O48P16Sn3WZn4 [P1] by r²SCAN → volume 13.7 Å³ per atom
ordoñezite (O6Sb2Zn) by HSE → smallest HSE06 direct gap between the first and second conduction bands near the band edge (up to 5 eV) 2.48 eV
AlTi15O32 [P-4m2] by r2SCANh → calculated density 3.88 g/cm^3, E_hull (compound itself excluded from the hull) 40 meV atom⁻¹
NaNd4Se5 [I4/m] by r²SCAN → calculated density 6.23 g/cm^3, E_hull (compound itself excluded from the hull) 2 meV atom⁻¹, N(E_F) 0.32 per eV per atom
BaSr2MgSi2O8 [P-3m1], (01-11) surface by r2SCAN+rVV10 (remark: about 2.4 eV more on a face of like energy) → electron affinity χ from a semilocal functional -1.65 eV, semi-local DFT ionization potential (IP) 4.13 eV
As3Ba3OTa [Pnma], Cr substitutional on Ta by r2SCAN+rVV10, against HSE06's band edges → donor ionization energy 1.25 eV, energy of the defect's acceptor level (E_VBM = 0) 0.71 eV, depth of the defect's deepest level from the nearer band edge 0.71 eV
Hf2Ti2N3 [C2/m], (31-1) surface by r²SCAN → r2SCAN E_ads(NH3, molecular) -0.97 eV
As2TeY3 [P-3m1] by r²SCAN → volume 26.2 Å³ per atom
GaHo3O6 [Cmc21] by r²SCAN → calculated density 8.46 g/cm^3, E_hull (compound itself excluded from the hull) 0 meV atom⁻¹
corundum-type O3Ti2 [R-3c] by HSE → calculated direct band gap 0.51 eV
C6HfTi5 [C2/m] by r²SCAN → shear modulus of elasticity 189 GPa, E-modulus 456 GPa
BrHfISe2 [C2] by HSE06+D3 → total magnetic moment per atom 0.00 μB per atom
BiO5Ru [P1] by r2SCAN+rVV10 → volume 15.8 Å³ per atom
B4Ga3Pt9 [P-62c] by r²SCAN → calculated density 15.45 g/cm^3, E_hull (compound itself excluded from the hull) -10 meV atom⁻¹, cohesive energy per atom 5.71 eV atom⁻¹, N(E_F) 0.28 per eV per atom
V3AsN [Cmcm], rich: N by GGA-PBEsol → surface energy γ of the lowest-energy face in its most stable termination at the nitrogen-rich limit 1.29 J/m^2, work function Φ for the most stable facet and termination at the N-rich limit 4.15 eV
HfBe8Sn7As16 [I-4], (112) surface by r²SCAN → γ_surf 0.92 J/m^2